First-principles data

crystal & system & method & result \\
\hline
aqueous [In(C2H4N4)(H2O)5]³⁺ & octahedral, singlet, ligand bound by 1 ring N, protonated at ring N; ligand, in any protonation state: 3-amino-1,2,4-triazole & ωB97M-V/SMD//B3LYP-D4 with no outer waters & In-N(ring) bond order (Wiberg) 0.45; In–O_w Wiberg bond index (min) 0.31; maximum In–OH₂ Wiberg bond index 0.32 \\
aqueous [In(C3H4N2)2(H2O)4]³⁺ & octahedral, singlet, ligand bound by 2 ring N, protonated at ring N ×2; ligand, in any protonation state: pyrazole & ωB97M-V/SMD//B3LYP-D4 with no outer waters & In-N(ring) bond order (Wiberg) 0.43; In–O_w Wiberg bond index (min) 0.29; maximum In–OH₂ Wiberg bond index 0.31 \\
[In(C2H3N3)2(H2O)4]³⁺ in aqueous solution & octahedral, singlet, ligand bound by 2 ring N, protonated at ring N ×2; ligand, in any protonation state: 1,2,4-triazole & ωB97M-V/SMD//B3LYP-D4 with no outer waters & In-N(ring) bond order (Wiberg) 0.41; indium–water Wiberg bond order (WBO) 0.30 \\